First-principles data

With LDA, we obtain for neutral antisite cobalt on the silver sublattice (Co$_\text{Ag}$) (next to 2 Co and 6 Sn) in CoAg$_{2}$CuSn$_{4}$ (P2/m) (calculated in a cell of 32 atoms) a N(E) within ~0.4 eV of E$_{F}$ of 0.578 states/eV per atom.
Calculations on arsenic on the platinum site (As$_\text{Pt}$) in Pt$_{2}$In$_{3}$ (P$\bar{3}$m1) (1-in-12 replacement) with rMS-RPBEl yield a N(E) within ~0.4 eV of E$_{F}$ of 0.266 states/eV per atom.
Calculations on a neutral carbon-site vacancy (V$_\text{C}$) (site 5 of 6) in Nb$_{2}$WSi$_{3}$C$_{6}$ (P3m1) (calculated in a cell of 48 atoms) with SG4 yield a N(E) within ~0.4 eV of E$_{F}$ of 0.314 states/eV per atom.
Calculations on rock-salt HfB (Fm-3m) with r²SCAN yield a N(E) within ~0.4 eV of E$_{F}$ of 0.560 states/eV per atom.
Calculations on a neutral tantalum-site vacancy (V$_\text{Ta}$) (site 1 of 2) in Ta$_{3}$NbW$_{4}$ (Pmmm) (calculated in a cell of 32 atoms) with HSE yield a N(E) within ~0.4 eV of E$_{F}$ of 0.657 states/eV per atom.
Calculations on a neutral nitrogen self-interstitial (N$_\text{i}$) in Sc$_{2}$TiZnN (P4/mmm) (calculated in a cell of 30 atoms) with BLYP yield a N(E) within ~0.4 eV of E$_{F}$ of 0.561 states/eV per atom.
Calculations on a neutral Zr vacancy in Zr3TiIn3Se8 (R-3m) (30-atom cell) with LDA yield a N(E) within ~0.4 eV of E$_{F}$ of 0.350 states/eV per atom.
Calculations on a neutral Sb-on-Zr antisite (8-fold site) in Zr5Sb3 (P63/mcm) (48-atom cell) with HSEsol yield a N(E) within ~0.4 eV of E$_{F}$ of 0.656 states/eV per atom.
Calculations on Hf$_{6}$AlAs$_{2}$ (P$\bar{6}$2m) with MS-B86bl yield a N(E) within ~0.4 eV of E$_{F}$ of 0.372 states/eV per atom.
With HSE, we obtain for Zr$_{8}$C$_{4}$O (P$\bar{4}$m2) a N(E) within ~0.4 eV of E$_{F}$ of 0.369 states/eV per atom.
Calculations on Ti$_{4}$Hf$_{3}$C$_{3}$N$_{4}$ (I4mm) with rev-vdW-DF2 yield a N(E) within ~0.4 eV of E$_{F}$ of 0.326 states/eV per atom.
Calculations on a neutral magnesium self-interstitial (Mg$_\text{i}$) in BaMg$_{11}$Zn (C2/m) (calculated in a cell of 52 atoms) with optB88-vdW yield a N(E) within ~0.4 eV of E$_{F}$ of 0.383 states/eV per atom.
With r2SCAN+rVV10, we obtain for a neutral titanium-site vacancy (V$_\text{Ti}$) in TiRh$_{2}$Si (I4/mmm) (calculated in a cell of 32 atoms) a N(E) within ~0.4 eV of E$_{F}$ of 0.341 states/eV per atom.
With r2SCAN+SOC, we obtain for chlorine on the nitrogen site (Cl$_\text{N}$) in Ba$_{2}$CoAgN (P4/mmm) (1-in-6 replacement) a N(E) within ~0.4 eV of E$_{F}$ of 0.492 states/eV per atom.
Calculations on silicon on the antimony site (Si$_\text{Sb}$) (7-fold site) in Ba$_{2}$SrSn$_{2}$Sb$_{4}$ (C2/m) (1-in-16 replacement) with SG4 yield a N(E) within ~0.4 eV of E$_{F}$ of 0.291 states/eV per atom.
Calculations on Ag$_{5}$AuCu$_{10}$ (Immm) with GAM yield a N(E) within ~0.4 eV of E$_{F}$ of 0.282 states/eV per atom and a ΔE$_{mix}$ vs. Cmmm Au$_{3}$Cu$_{5}$ and Cmmm Ag$_{3}$Cu$_{5}$ of 0.045 meV atom⁻¹.